Computed values

r2SCAN+rVV10 run on tetragonal HfO2 in P42/nmc with La at 6.25% and Si at 3.12% of the cation sites and O vacancies at 1.56% of the O sites for charge neutrality, σ = 0, single SQS configuration, Hf29La2SiO63 (remark: the tetragonal cell is distorted, and is tetragonal only on average) finished: mean qB(La) = 2.15 e, mean qB(Hf) = 2.73 e, mean qB(Si) = 3.30 e, mean qB(O) = -1.38 e
optB88-vdW//rev-vdW-DF2 run on reaction cymene* + O* → cyclo[C(CH(CH3)2)CHCHC(CH2)CHCH]* + OH* on Ru(0001), cymene: p-cymene (remark: not checked against measurements) finished: ΔEr (each adsorbed species calculated separately) = 0.18 eV
PBEsol + Boltzmann transport with a constant mean free path run on P3 Sn4 [#166], structure optimized with r2SCAN (remark: the same calculation in r2SCAN missed its lab check; the mean Hall coefficient's sign depends on the scattering that is assumed) finished: low-field ordinary Hall constant at 295 K for a field applied along the a direction (positive if hole-like) = 2.21 ×10⁻¹⁰ m³/C, ordinary Hall coefficient R0 in the low-field limit (T = 295 K, H ∥ c, negative for electrons) = 3.30 ×10⁻¹⁰ m³/C, ordinary Hall coefficient R0 in the weak-field limit at 295 K, averaged over directions (negative for electron-like carriers) = 2.57 ×10⁻¹⁰ m³/C
optB88-vdW//rev-vdW-DF2 run on reaction AlH(CH3)2* → Al(CH3)2* + H* on Al-terminated θ-CuAl2(001) precovered with 2.2 acac per nm², 1.83 nm² cell, acac: acetylacetonate (remark: the same calculation in rev-vdW-DF2 missed its lab check on clean surfaces' barriers; the surface itself rearranges; the layer rearranges into a lower form than its reference; the layer has a lower arrangement that the search missed; counts from the reactant's rearranged layer) finished: intrinsic activation energy of the surface step, from the adsorbed reactant = 0.54 eV